Simulation summary

We ran PET-OMAD-S (machine-learned potential) on Y substituting for Sn in L12 Ni3Sn (space group Pm-3m) (1 in 8) and found that its substitutional energy is 0.2 eV.
We ran DFT-HSE06 on a (100)-oriented orthorhombic AlAsGaSb surface (space group Pmm2) (film thickness 6.3 Å) and found that its E_surf is 0.7 J/m².
We ran DFT-HSE06 on a neutral V_Br center in rhombohedral Br3KSr (space group R-3) (supercell size: 30 atoms, reference: pure elements) and found that its E_f is 4.3 eV.
When an Ag_Mg center in tetragonal MgMnP (space group P4/nmm) (on 1 of 8 sublattice sites) is calculated with DFT (LDA), the density of states within about 0.4 eV of the Fermi energy is 0.562 states/eV per atom, the spin polarization near E_F is -4.41 %, the total spin magnetic moment of the cell is 15.12 μB and the maximum spin magnetic moment on a single atom is 1.887 μB.
We ran SevenNet-0 (machine-learned potential) on TiMnPd6Zn8 (space group I4/mmm) and found that its mean atomic volume is 14 Å3/atom.
We ran MS0 on a neutral V_Ca center in cubic CaSe8Y6 (space group Fm-3m) (60-site supercell) (remark: doubtful) and found that its density of states within about 0.4 eV of the Fermi energy is 0.360 states/eV per atom.
We ran DFT-r2SCAN on monoclinic F8SrY2 (space group C2) and found that its theoretical energy gap is 7.5 eV.
When orthorhombic GeTi (space group Cmcm) is calculated with DFT-HSE06 (remark: doubtful: it includes the strain energy of another functional's geometry), the heat of formation is -0.6 eV atom⁻¹.
We ran DFT-HSE06 on Si5C7 (space group Pm) and found that its theoretical max. energy gap near E_F is 1.455 eV and its theoretical energy of the lowest unoccupied state relative to the highest occupied state is 1.455 eV.
When a (001)-cut slab of AlY (thickness ~11 Å, Si replacing the outermost Al atoms) is calculated with DFT (LDA), the work function Φ is 3.3 eV.
When a Na_Ta center in trigonal Si2Ta (space group P3212) (on 1 of 9 sublattice sites) is calculated with DFT-PBEsol, the density of states within about 0.4 eV of the Fermi energy is 0.285 states/eV per atom.
When a Pt_Ir center in hexagonal Al3Ir (space group P63/mmc) (with 12.5% platinum) is calculated with rMS-RPBEl, the density of states within about 0.4 eV of the Fermi energy is 0.245 states/eV per atom.
We ran r2SCAN+rVV10 on a neutral V_W center (site 2 of 2) in hexagonal C5Ta2W3 (space group P-6m2) (supercell size: 40 atoms, reference: pure elements) and found that its E_f is 6.3 eV.
When triclinic AsGaS3Se (space group P1) is calculated with DFT-PBEsol, the theoretical max. energy gap near E_F is 1.067 eV and the theoretical energy of the lowest unoccupied state relative to the highest occupied state is 1.067 eV.
When Bi6SbAs3Se4 (space group P1) is calculated with DFT-r2SCAN (remark: doubtful: this method may have relaxed the cell to another structure than the given one), the density of states within about 0.4 eV of the Fermi energy is 0.209 states/eV per atom and the mixing energy relative to Bi3Sb2Se2 and Bi3As2Se2 in the C2/m structure is 2.506 meV per atom.
When a (010)-oriented monoclinic Mg6SSe5 surface (space group C2/m) (film thickness 5.7 Å) is calculated with GAM, the IP is 4.5 eV.
We ran DFT-r2SCAN on orthorhombic Cu4Pd8Sc3Y (space group Immm) and found that its mean interatomic distance between yttrium and its 12 nearest neighbouring atoms is 2.855 angstrom.
We ran vdW-DF-C09 on a Zn_Tl center in tetragonal CrF6FeTl2 (space group I4/mmm) (on 1 of 6 sublattice sites) (remark: doubtful) and found that its theoretical max. energy gap near E_F is 0.205 eV.
We ran DFT (LDA) on the (100) surface of Cu8Ge (space group I4/mmm) (15.3 Å film) and found that its density of states within about 0.2 eV of the Fermi energy is 0.283 states/eV per atom.
When a Pd_Co center (4-fold site) in orthorhombic B2Co5P (space group Fmmm) (on 1 of 20 sublattice sites) is calculated with SevenNet-0 (machine-learned potential), the substitutional energy is 1.5 eV.
When LaPd4Ag2 (space group I4/mmm) is calculated with DFT-HSE06, the density of states within about 0.4 eV of the Fermi energy is 0.295 states/eV per atom.
When a (11-20)-oriented hexagonal AgPdZr surface (space group P63/mmc) (film thickness 9.4 Å) is calculated with DFT-r2SCAN, the work function Φ is 4.0 eV.
We ran DFT-r2SCAN on BaInAlTe4 (space group P4/nbm) and found that its mean atomic volume is 38 Å3/atom.
We ran TASK on a (010)-oriented monoclinic InScSe3Zn surface (space group P21/m) (film thickness 3.9 Å) and found that its IP is 6.0 eV.